First-principles data

HSE06 hybrid DFT gives the N-N pair ($\mathrm{N_{O}}$–$\mathrm{N_{O}}$) in monoclinic InGaZnO$_4$ (space group P2/m) (Ga and Zn ordered in rows, charge +2, spin 1, on the O site with 2 Ga and 2 Zn at a mean 1.99 Å and the O site with 3 In and 1 Zn at a mean 2.12 Å, about C1 symmetry, nucleus: N with 1 N at 1.29 Å, 1 Ga at 2.00 Å and 2 Zn at 2.08 to 2.19 Å, part of the defect, 1.29 Å from the atom with the most spin) (remark: the ground state is unsure) a p-orbital spin population in the atom's PAW sphere of 0.439 electrons. PBEsol on HSE06 geometries gives the Sc-N pair ($\mathrm{Sc_{Al}}$–$\mathrm{N_{i}}$) in AlN (charge 0, spin 1/2, about Cs symmetry, nucleus: Al with 5 N at 1.88 to 2.03 Å, 2.01 Å from the atom with the most spin) (remark: the isotropic part lacks core polarization) a ²⁷Al Fermi contact coupling A$_{iso}$ of -21.3 MHz and a b(²⁷Al) = (A$_∥$ − A$_{iso}$)/2 of 1.09 MHz.